1. a Si dangling bond (backed by three O) near the interface of nitrided SiO2 on Si0.75Ge0.25(110) strained to Si, 6.1 Å into the amorphous SiO2 from interface 1, total charge 0, reaction: Si• + H2O → Si-OH + H: r2SCAN (remark: one path at one site in one model; the bonds that change differ from those named; only one step of a longer route, starting from an intermediate; the products have a lower arrangement; not checked against measurements) energy of the final state relative to the neutral dangling bond alone and H2O in the gas -0.67 eV
2. Ga DB backed by three N atoms near the interface of SiO2 with the polar faces of Al0.25Ga0.75N, 0.6 Å into the Al0.25Ga0.75N from interface 1, the metal face, (0001), of Al0.25Ga0.75N against SiO2, total charge 0, reaction: Ga• + H2O → Ga-OH + H: HSE06 (remark: one path at one site in one model; the released atom ends up bonded, not free; the end is hardly a minimum; the products have a lower arrangement; not checked against measurements) energy of the final state relative to the neutral dangling bond alone and H2O in the gas -0.24 eV